crystal	symmetry	method	net magnetic moment μ [Bohr magnetons per atom]
LuScO₃	#185	PBE0	0.00
BaLa₄Si₃O₁₃	#174	DFT (r2SCAN)	0.00
LiInSi₂N₄	#82	DFT (r2SCAN)	0.00
TeO3	R-3c	hybrid DFT (HSE06)	0.00
SrIn₂P₂	#194	DFT (r2SCAN)	0.00
Sc2TiO5	Cmcm	DFT (r2SCAN)	0.00
SrAg₂Sn₂	#139	DFT (r2SCAN)	0.00
La2CuFeO6	R-3	hybrid DFT (HSE06)	0.30